DFT results

trigonal LuAlS₃ (P3̄m1, trigonal) | r2SCAN+rVV10 | calculated density 4.35 g/cm3 | energy relative to competing phases 88 meV per atom | cohesion energy 5.21 eV per atom
orthorhombic LiAlB₈(101) surface (Pmn2₁, orthorhombic) | r2SCAN | surface energy γ 2.26 J/m²